DFT results

r²SCAN-D4/SMD//B3LYP-D4 run on the aqueous oxidation of the Si-C bond of Si(OH)3-CH3 (a cluster model of a low-k organosilicate) by H2O2, 3 further explicit waters, etchant at 1 mol/L, multistep oxidation (remark: this method missed its lab check; in ωB97M-V/SMD it lies below a neighboring minimum, so is no barrier from that side) finished: ΔG_TS1 vs. isolated reactants (Si–O bond making plus 2 H transfers, T = 25 °C) = 80.5 kJ mol⁻¹
ωB97M-V/C-PCM//B3LYP-D4 run on Si–O bond cleavage by aqueous OH⁻ at SiF2-O in the SiF2O(SiH2O) ring (a cluster model of strained SiO2), 3 additional explicit water molecules, 1 M etchant, associative mechanism (remark: this method missed its lab check; no saddle was found, so a constrained structure stands in for it; in ωB97M-V/SMD it lies below a neighboring minimum, so is no barrier from that side) finished: free energy of TS1 (Si–O formation with H transfer) relative to the isolated reactants at 25 °C = 37.5 kJ mol⁻¹
ωB97M-V/SMD//B3LYP-D4 run on aqueous cleavage of the Si-N bond of Si(SiH3)(NH2)2-NHSiH3 (a cluster model of silicon-rich nitride) by HF, 3 additional explicit water molecules, 1 M etchant, associative mechanism (remark: this method missed its lab check; in ωB97M-V/SMD it lies below a neighboring minimum, so is no barrier from that side) finished: Gibbs free energy of the first transition state (Si-F bond formation) relative to the separated reactants at 25 °C = 3.8 kJ mol⁻¹, Gibbs energy ΔG at 25 °C of transition state 2 (2 hydrogen transfers) referenced to infinitely separated reactants = -0.7 kJ mol⁻¹, ΔG(TS4) vs. separated reactants (H transfer, 25 °C) = -19.1 kJ mol⁻¹, ΔG(TS6, Si–N cleavage) vs. separated reactants at 25 °C = -19.9 kJ mol⁻¹
ωB97M-V/SMD//B3LYP-D4 run on cleavage of the Si–O bond by aqueous OH⁻ in the SiF3-OSi(OH)3 cluster model of SiO2, 3 additional explicit water molecules, 1 M etchant, associative mechanism (remark: this method missed its lab check; the vibrations don't confirm a saddle) finished: free energy of TS1 (Si–O formation with H transfer) relative to the isolated reactants at 25 °C = -19.4 kJ mol⁻¹
LC-ωPBE-D3(BJ)/SMD//B3LYP-D4 run on Si-Si oxidation in Si(SiH3)(OH)2-SiH3 (Si cluster model) by aqueous H2O2 + HCl, nonconcerted oxidation, 3 additional explicit H₂O, 1 M preformed etchant complex (remark: this method missed its lab check; in ωB97M-V/SMD it lies below a neighboring minimum, so is no barrier from that side) finished: free energy of TS1 (Si–O formation with H transfer) relative to the isolated reactants at 25 °C = 52.7 kJ mol⁻¹
PBE0-D3(BJ)/SMD//B3LYP-D4 run on Ge–Si bond cleavage in GeH2(SiH3)-SiH3 (SiGe cluster model) by OH⁻ and N(CH3)4⁺ in aqueous solution, direct reaction with 1 M pre-associated etchant without forming an adduct, 3 extra explicit solvent waters (remark: this method missed its lab check; no saddle was found, so a constrained structure stands in for it) finished: free energy of activation for the first step (Ge–O bond formation with Ge–Si bond scission and H transfer) measured from the separated reactants at 25 °C = 112.7 kJ mol⁻¹
ωB97M-V/C-PCM//B3LYP-D4 run on Si-F acid hydrolysis of SiH2(SiH3)-F with H3O⁺ (halogen-etched Si cluster model, aqueous), 3 additional explicit water molecules, 1 M etchant, associative mechanism (remark: this method missed its lab check; no saddle was found, so a constrained structure stands in for it; probably too high, as the hydronium must stay beside the bond) finished: Gibbs free energy of the first transition state (Si-O bond formation) relative to the separated reactants at 25 °C = 68.1 kJ mol⁻¹
r²SCAN-D4/SMD//B3LYP-D4 run on Si–H bond cleavage by aqueous H3PO4 in Si(OSiH3)3-H (a cluster model of the native oxide on Si), 3 additional explicit water molecules, 1 M etchant, associative mechanism (remark: this method missed its lab check; in ωB97M-V/SMD it lies below a neighboring minimum, so is no barrier from that side) finished: free energy of TS1 (Si–O formation with H transfer) relative to the isolated reactants at 25 °C = 55.7 kJ mol⁻¹
r²SCAN-D4/SMD//B3LYP-D4 run on acid attack by aqueous H3O⁺ on the silicon nitride model cluster Si(NHSiH3)2(NH2)-NHSiH3 with hydrolysis of its Si–N bond, 3 additional explicit water molecules, 1 M etchant, associative mechanism (remark: this method missed its lab check; no saddle was found, so a constrained structure stands in for it) finished: Gibbs free energy of the first transition state (Si-O bond formation) relative to the separated reactants at 25 °C = 18.0 kJ mol⁻¹
r²SCAN-D4/SMD//B3LYP-D4 run on wet-etch reaction in which liquid water breaks the Si-Si bond of silicon modeled as a Si(OH)3-SiH3 cluster, 1 further explicit water, in pure water, associative path (remark: this method missed its lab check; in ωB97M-V/SMD it lies below a neighboring minimum, so is no barrier from that side) finished: Gibbs free energy of the first transition state (Si-O bond formation) relative to the separated reactants at 25 °C = 62.2 kJ mol⁻¹
ωB97M-V/C-PCM//B3LYP-D4 run on cleavage of the Hf–O bond by aqueous HF2⁻ in the Hf(OH)3-OHf(OH)3 cluster model of HfO2, no further explicit waters, etchant at 1 mol/L, a path on which the metal first binds the new group (remark: this method missed its lab check; in ωB97M-V/SMD it lies below a neighboring minimum, so is no barrier from that side; includes the metal's uptake of water; the metal may hold too few waters; with so few waters the separated reactants lie too high, so the etchant seems too reactive; forms with a further bridge, which can be much lower, were left out) finished: free energy of TS1 (Hf–F formation with H transfer) relative to the isolated reactants at 25 °C = -7.0 kJ mol⁻¹
PBE0-D3(BJ)/SMD//B3LYP-D4 run on aqueous cleavage of the Si-O bond of Si(C2H5)(OH)2-OSiH3 (a cluster model of a low-k film or a silane's monolayer) by water, model with 3 extra explicit waters, reacting associatively in pure water (remark: this method missed its lab check; in ωB97M-V/SMD it lies below a neighboring minimum, so is no barrier from that side) finished: ΔG_TS1 vs. isolated reactants (Si–O bond making plus 2 H transfers, T = 25 °C) = 98.9 kJ mol⁻¹, ΔG(TS2, Si–O cleavage + H transfer) vs. separated reactants at 25 °C = 102.5 kJ mol⁻¹